We ran LDA on Ba₂CaRuSb₃ (space group P2₁/m, No. 11) (compare: mixture) and found that its volume in LDA is 31.88 Å³ per atom and its formation energy in LDA is -0.795 eV per atom.